Simulation summary

With PBEsol ΔSCF on r2SCAN+rVV10 geometries, we obtain for a surface Al atom (bonded to 4 O, and to N of the adsorbate; 1.7 Å below the adsorbate-free surface's top heavy atom) beside intact adsorbed Al(NMe2)3 on amorphous Al2O3 with 7.2 OH per nm² (coverage 0.90 per nm²) (remark: its lab check passed, but had no case like this; one small patch, and a learned potential made the glass; the surface is metastable, as it has a lower form; its calibration, in a metal, may not carry over; at best metastable, as a reacted form is lower; a bond of the surface opens) a core-level Al 2p3/2 binding energy (from the vacuum level of the adsorbate-free surface, calibrated to one measured line) of 79.14 eV.